First-principles data

Pd4S(100) (No. 114), film thickness 10.1 Å | r²SCAN | density of states within about 0.2 eV of the Fermi energy: 0.776 states/eV per atom
TiTaO4 (I41md), (110) surface, 4.8 Å film | GGA-PBE | density of states within about 0.2 eV of the Fermi energy: 0.455 states/eV per atom | spin polarization around the Fermi energy: 88.94 % | largest on-site spin moment: 0.530 μ_B
CrB-type CaSi (Cmcm), (100) surface, 13.5 Å film | r²SCAN | density of states within about 0.2 eV of the Fermi energy: 0.434 states/eV per atom
IrO2 (No. 136) | LDA | density of states within about 0.2 eV of the Fermi energy: 0.448 states/eV per atom
NiPdSi2(100) (No. 4), film thickness 13.5 Å | r²SCAN | density of states within about 0.2 eV of the Fermi energy: 0.316 states/eV per atom
Ru3Ni(110) (No. 47), film thickness 4.3 Å | GGA-PBE | density of states within about 0.2 eV of the Fermi energy: 1.221 states/eV per atom
ordered Hf0.5Zr0.5Al3(100) (No. 107), film thickness 8.0 Å | GGA-PBEsol | density of states within about 0.2 eV of the Fermi energy: 0.503 states/eV per atom
ordered W0.5Mo0.5Ge0.5Si1.5(010) (No. 38), film thickness 6.9 Å | LDA | density of states within about 0.2 eV of the Fermi energy: 0.656 states/eV per atom
TaAg (No. 129) | r2SCAN+rVV10 | density of states within about 0.2 eV of the Fermi energy: 0.775 states/eV per atom | average vF: 4.424 10⁵ m/s
AuGe2, (311) film, thickness of about 8 Å, with substitution of the outermost Ge by Sn | GGA-PBEsol | density of states within about 0.2 eV of the Fermi energy: 0.372 states/eV per atom
PtPdGeSi (No. 26) | GGA-PBEsol | density of states within about 0.2 eV of the Fermi energy: 0.243 states/eV per atom
TiVC2 (R-3m) | GGA-PBE | density of states within about 0.2 eV of the Fermi energy: 0.422 states/eV per atom | average vF: 4.074 10⁵ m/s
Ru(111) (No. 225), film thickness 8.8 Å | GGA-PBEsol | density of states within about 0.2 eV of the Fermi energy: 1.706 states/eV per atom
TiVSi2(100) (No. 71), film thickness 5.1 Å | GGA-PBEsol | density of states within about 0.2 eV of the Fermi energy: 0.753 states/eV per atom
rock salt ZrN(001), film thickness 6.8 Å | GGA-PBEsol | density of states within about 0.2 eV of the Fermi energy: 0.319 states/eV per atom
LiBi(110) (No. 123), film thickness 11.8 Å | GGA-PBE (remark: doubtful) | density of states within about 0.2 eV of the Fermi energy: 0.347 states/eV per atom
LiFeAs (P4/nmm), (100) surface, 3.8 Å film | r²SCAN | density of states within about 0.2 eV of the Fermi energy: 0.467 states/eV per atom | spin polarization around the Fermi energy: 46.68 % | largest on-site spin moment: 2.544 μ_B
CoFe(010) (No. 67), film thickness 5.9 Å | GGA-PBEsol | density of states within about 0.2 eV of the Fermi energy: 1.044 states/eV per atom | spin polarization around the Fermi energy: -62.23 % | largest on-site spin moment: 2.660 μ_B
ZrTi3N4 (C2/m), (010) surface, 6.1 Å film | GGA-PBE | density of states within about 0.2 eV of the Fermi energy: 0.476 states/eV per atom
GdN (Fm-3m), (001) surface, 19.7 Å film | GGA-PBE (remark: doubtful) | density of states within about 0.2 eV of the Fermi energy: 0.031 states/eV per atom | spin polarization around the Fermi energy: 81.26 %
PtTe (No. 166), sheet, 2L | rev-vdW-DF2 | density of states within about 0.2 eV of the Fermi energy: 0.467 states/eV per atom
CaHfIrZn(110) (No. 216), film thickness 7.0 Å | GGA-PBEsol | density of states within about 0.2 eV of the Fermi energy: 0.645 states/eV per atom
vacancy-ordered double perovskite Rb2WCl6(111) (No. 225), film thickness 11.4 Å | GGA-PBEsol | density of states within about 0.2 eV of the Fermi energy: 1.235 states/eV per atom
IrPd (P4/mmm), (110) surface, 9.7 Å film | GGA-PBEsol | density of states within about 0.2 eV of the Fermi energy: 1.534 states/eV per atom